Computed values

With r2SCAN+rVV10//rev-vdW-DF2, we obtain for CH3N(a) → CH3(a) + N(a) on the Si-terminated (112) face of the tetragonal polymorph of WSi2 (remark: not checked against measurements) a reaction energy (each species adsorbed separately) of -0.93 eV.
With PBEsol at r2SCAN's lattice, we obtain for a complex of a vacancy on the Si sublattice and a F substitutional on O in low quartz (SiO2) (charge 0, C1 symmetry, local vibrational mode: the highest of 2, mainly a stretch of O-O, in a phonon gap) (remark: its lab check passed, but had no case like this) a harmonic wavenumber of 935 cm-1.
With PBEsol at r2SCAN's lattice, we obtain for a complex of F at an interstitial site and substitutional Pt in Si (q = -1, point group C1, approximately Cs) (remark: further local modes may be missing) a bond length F-Si (at the defect, 64-site cell, one k-point) of 1.660 Å.
Calculations on gaseous Nb(CH3)Br4 with ωB97X-D3(BJ) yield a dipole moment of 1.15 D.
With rev-vdW-DF2, we obtain for solid Cu2(C14H25N2O)2 (C14H25N2O has SMILES COC(=NC1CCCCC1)[N-]C1CCCCC1) (molecular solid crystallizing in P21/c, primitive cell containing 2 formula units) (remark: this method missed its lab check on differences between like compounds; melting and decomposition are ignored; this method overstates metal-organics' vapor pressures, on average over tenfold; a very soft mode may overstate the entropy and pressure; this functional's sublimation energies depend on the pseudopotentials) a log10 of the vapor pressure in Pa (25 °C) of -14.0, a log10 of the vapor pressure in Pa (225 °C) of 0.6, a log10 of the vapor pressure in Pa (275 °C) of 2.6, a log10 of the vapor pressure in Pa (325 °C) of 4.2 and a sublimation temperature at a vapor pressure of 1 Torr of 536 K.
Calculations on an ordered monolayer of the thiol C18H38S (R-SH → RS* + ½ H2, R = octadecyl) on clean Ag(111) (surface density 3.97 molecules per nm², 2 in each cell) with r2SCAN+rVV10 on rev-vdW-DF2 geometries (remark: not checked against measurements; without the metal adatoms that real thiolates bind) yield a reaction energy per molecule (from the uncoated surface and the gas, negative if favourable) of -2.36 eV.
With ωB97M-V//ωB97X-D3(BJ), we obtain for the gas-phase dissociation NbO(OMe)2⁺ → NbO(OMe) + OCH3⁺ (rearranged) (remark: not checked against measurements) a dissociation energy at 0 K of 4.86 eV.
Calculations on the reaction Mo(PhEt)2 → C16H19Mo* + H* (by C-H scission; Mo(PhEt)2 = bis(ethylbenzene)molybdenum) at a full inhibitor layer of bis(dimethylamino)dimethylsilane (bound by SiMe2(NMe2)2 → SiC6H17N2* + ½ H2; 2.0 per nm²) on clean Mo(110) (1.54 nm² periodic slab model) with rev-vdW-DF2//r2SCAN+rVV10 (remark: not checked against measurements; a structure isn't fully relaxed; the inhibitors move aside, over an unknown barrier) yield a transition-state energy (relative to the separated reactants) of 0.79 eV, a shift of the transition-state energy by the inhibitor (inhibited less uninhibited surface, each at its best site) of 3.88 eV and a reaction energy (from the separated reactants to the adsorbed products) of -0.23 eV.
Calculations on an Al atom (in CH3Al; bonded to C, and to O and 2 Ir of the surface) of reacted AlHMe2 (split into CH3Al (on Ir and O), H (on Ir) and CH3 (on O)) on Ir(111), with a quarter layer of O in fcc hollows (2×2) (coverage 0.98 per nm²) with PBEsol ΔSCF on r2SCAN+rVV10 geometries (remark: its lab check passed, but had no case like this; its calibration, in a metal, may not carry over; other products may be lower) yield a core-level Al 2p3/2 binding energy (from the Fermi level, calibrated to one measured line) of 72.59 eV.
Calculations on Co at an interstitial site in 4H-SiC (P63mc) (total magnetic moment 2 μB for q = +1 and 1 μB for q = 0, metastable configuration at q = 0) with r2SCAN (remark: one charge is never the lowest (negative U); one vibration describes it poorly; such values missed their lab check) yield a Huang Rhys factor (charge +1, from the geometry of charge 0) of 35, an effective phonon energy (charge +1, along the +1/0 configuration coordinate) of 24 meV, an effective phonon energy (charge 0, along the +1/0 configuration coordinate) of 23 meV and an emission width at 0 K (hole capture at charge 0) of 0.28 eV.
Calculations on a complex of a vacancy on the Ga sublattice and a Si substitutional on Ga in GaN (charge -1, spin 1/2, about C1 symmetry, nucleus: N with 4 Ga at 1.95 to 1.96 Å, 2.97 Å from the atom with the most spin) with DD-PBE0 on HSE06 geometries yield an isotropic ¹⁴N hyperfine coupling a of 4.81 MHz, an axial ¹⁴N hyperfine coupling b (A∥ = a + 2b) of 2.12 MHz, a quadrupole coupling eQVzz/h of ¹⁴N of 0.06 MHz and a net spin on the atom (in its Voronoi cell) of 0.037 electrons.
Calculations on the reaction 1/2 [RuCl2(CO)3]2(g) + 1/2 Si2H6(g) → Ru(s) + SiCl2(g) + 3 CO(g) + 3/2 H2(g) with r2SCAN+rVV10//rev-vdW-DF2 (remark: this method missed its lab check, putting depositions too far uphill) yield an electronic reaction energy of 3.50 eV, a reaction free energy with each gas at 1 bar (200 °C) of 0.16 eV, a reaction free energy with each gas at 1 bar (300 °C) of -0.47 eV and a reaction free energy with each gas at 1 bar (400 °C) of -1.09 eV.
With r2SCAN+rVV10, we obtain for one He atom on free-standing graphene with a Stone-Wales defect (at the transition state for permeation) a distance from the sheet's mid-plane of 0.00 Å, a lateral distance from the defect's centre of 1.63 Å, a Bader charge of He of -0.07 e, a shortest distance from the guest He to the sheet's C of 1.63 Å, a widening of the opening (mean in-plane move of the nearest atoms away from the guest) of 0.05 Å and a largest displacement of an atom of the sheet of 0.19 Å.
With LAK on r2SCAN geometries, we obtain for an O atom (bonded to 1 Ga and 2 Zn; 3.58 Å from the defect) at interstitial H (charge +1; as a hydroxyl; nearest metals Zn at 2.5 Å, Zn at 2.5 Å, In at 2.8 Å, Zn at 3.4 Å and In at 3.5 Å) in amorphous InGaZnO4 of low density (5.53 g/cm³) (remark: such values missed their lab check; a learned potential made the glass) a quadrupole coupling C_Q of ¹⁷O of 5.01 MHz.
Calculations on Mg on In's site in zinc-blende InSb (F-43m) with r2SCAN+rVV10 with HSE06 band edges (remark: this method missed its lab check) yield a highest stable charge of 0.00 e and a lowest stable charge of -1 e.
Calculations on the gas-phase dissociative electron attachment e⁻ + ZrMeCl → ZrMe⁻ + Cl with B2GP-PLYP-D3(BJ)//ωB97X-D3(BJ) (remark: not checked against measurements; a ground state's spin is unsure; spin-contaminated) yield a thermochemical threshold energy at 0 K of 4.65 eV.
Calculations on SiClCH3 adsorbed on NiSi(111) exposing both Ni and Si atoms with rev-vdW-DF2 yield a shortest bond from adsorbate Si to surface Si of 2.37 Å, a C-H bond length within the adsorbate of 1.10 Å, a C-Si bond length within the adsorbate of 1.88 Å and a Si-Cl bond length within the adsorbate of 2.10 Å.
Calculations on monoclinic (P21/c) ZrO2 with Ce on 6.25% of the cation sites (clamped to the polar phase's (111) plane at -3% biaxial strain, in its own lowest orientation, one quasi-random Zr30Ce2O64 cell) with HSE06 on r2SCAN+rVV10 geometries (remark: not checked against measurements) yield a calculated band gap (counting any defect levels) of 4.11 eV.
With ωB97X-D3(BJ), we obtain for the gas-phase conversion of TiBr4 to Ti(SiHCl2)Br3 via silylation by SiH2Cl2 with release of HBr a Ti-Si distance (new bond in the first product) of 2.50 Å, a Ti-Si Mayer bond order (new bond in the first product) of 0.92, a Hirshfeld charge on the Ti in the first product of 0.27 e, a H-Br distance (new bond in the second product) of 1.42 Å and a H-Br Mayer bond order (new bond in the second product) of 0.99.
Calculations on an O atom (bonded to 3 In and 1 Zn at 2.11 to 2.16 Å) in amorphous mixed oxide of indium, gallium and zinc in the atomic proportions 10:1:1 (pristine structure from quench run 1) with r2SCAN with semicore states (remark: such values missed their lab check; a learned potential made the glass) yield a quadrupole coupling C_Q of ¹⁷O of 1.76 MHz.
With r2SCAN + Boltzmann transport with a constant mean free path, we obtain for YGa2 (P6/mmm) (cell and coordinates from the r²SCAN meta-GGA) (remark: this method missed its lab check; the lattice has imaginary phonons at 295 K in one or more functionals) an apparent carrier density from the size of the mean Hall coefficient at 295 K of 8.65 ×10²² cm⁻³ and a Hall mobility at 295 K per nm of mean free path of 0.460 cm²/(V s).
With HSE06, we obtain for a N substitutional on O in monoclinic HfO2 (P21/c) (at the O site with 3 Hf neighbors (average distance 2.08 Å), spin moment 1 μB in the 0 charge state and 0 μB in the -1 charge state, with the -1 charge state in a metastable structure) (remark: one charge is never the lowest (negative U); such barriers missed their lab check, and real ones can be far lower) a classical capture barrier from the configuration-coordinate curves (electron capture at charge 0) of 1.32 eV and a Marcus capture barrier (electron capture at charge 0) of 1.21 eV.
Calculations on the reaction Si-OH + HCl → Si-Cl + H2O of one molecule with one Si-OH bond in SiO2 (amorphous, Si:OH = 6:1, model formula Si36O75H6) (at a representative 1.62 Å Si–O bond, with the attacked Si coordinated by 4 O, and the leaving O by 1 H and 1 Si at 122° to that bond) with r2SCAN+rVV10 (remark: the glass is a bond-switching model) yield a zero-point correction to the energy of the molecule beside the bond before it reacts (relative to the free gas and the empty glass) of 0.06 eV and a zero-point correction to the reaction energy (from the free gas and the empty glass, with the by-product removed to the gas) of 0.05 eV.
With rev-vdW-DF2//r2SCAN+rVV10, we obtain for the reaction C6H11O* + H* → C6H12O at a full inhibitor layer of 3-hexyne (bound by hexyne + H* → C6H11*; 3.0 per nm²) on hydroxylated monoclinic ZrO2(-111) facet bearing 4.5 bridging OH groups per square nanometer (1.33 nm² periodic slab model) (remark: r2SCAN+rVV10 missed its lab check on layers' densities and losses) an activation barrier of 1.11 eV, a reaction energy (to the adsorbed products) of 0.97 eV, a reaction energy (to the separated products) of 1.99 eV and a desorption energy of the gaseous product of 1.02 eV.
With r2SCAN-D4//ωB97X-D3(BJ), we obtain for the gas-phase protolysis Ru(EtCp)(dmpd) + N2H4 → Ru(NH2NH)(EtCp) + Hdmpd (Hdmpd: 2,4-dimethyl-1,3-pentadiene, dmpd: 2,4-dimethylpentadienyl) (remark: the same calculation in ωB97M-V missed its lab check on activation energies; the saddle lies below the separated products) an activation enthalpy at 298 K (from separated reactants, singlet path) of 48.0 kJ/mol.
With optB88-vdW//rev-vdW-DF2, we obtain for the reaction Ir(CH3C(O)CHC(CH2)O)(acac)* → Ir(acac)* + CH3C(O)CHC(CH2)O* on Al/Ir-terminated IrAl(110) (acac: acetylacetonate) (remark: the same calculation in rev-vdW-DF2 missed its lab check; the barrier may be far too high, as the path may not begin at the reactant's lowest pose; DFT didn't follow the whole path) an activation barrier from the adsorbed reactant of 1.57 eV.
With PBE0-D3(BJ)//ωB97X-D3(BJ), we obtain for SiCl4 + (CH3)3CNH2 → SiCl3NHC(CH3)3 + HCl (gas-phase protonolysis) a reaction enthalpy at 298 K of 10.0 kJ/mol.
Calculations on the gas-phase DI channel e⁻ + IrHCl2 → 2e⁻ + IrCl2⁺ + H with r2SCAN-D4//ωB97X-D3(BJ) (remark: not checked against measurements) yield a thermochemical threshold energy at 0 K of 12.55 eV.
With HSE06, we obtain for a complex of H at an interstitial site and a P substitutional on Si in beta-Si3N4 (charge +1, spin 1/2, about C1 symmetry, nucleus: N with 3 Si at 1.73 to 1.74 Å, 2.41 Å from the atom with the most spin) (remark: this charge is never the stable one) a principal ¹⁴N hyperfine value (smallest in size) of 2.29 MHz, a principal ¹⁴N hyperfine value (middle in size) of 2.31 MHz, a principal ¹⁴N hyperfine value (largest in size) of 10.7 MHz and a core-polarization part of the isotropic ¹⁴N hyperfine coupling of -2.53 MHz.
Calculations on one Re atom on free-standing monolayer 1H-TaS2 with two S vacancies, one in each face and as close as they can be (where it lands) with rev-vdW-DF2 (remark: the same calculation in r2SCAN+rVV10 missed its lab check) yield a distance from the sheet's mid-plane of 1.30 Å.
Calculations on an added fluorine atom in amorphous Ti35Si22N43 (averaged over supercells, no ZPE correction) with PBEsol on rescaled r2SCAN geometries (remark: not checked against measurements; for H in metallic glasses such barriers are mostly above the measured ones; a learned potential made the glass) yield an activation energy of permeation (per atom, from F2 gas) of -1.67 eV.
With HSE06 on r2SCAN geometries, we obtain for an O atom (bonded to 4 In at 2.14 to 2.25 Å) in amorphous In2O3 (defect-free, quenched sample 4) (remark: such values missed their lab check; a learned potential made the glass) a quadrupole coupling C_Q of ¹⁷O of 2.69 MHz.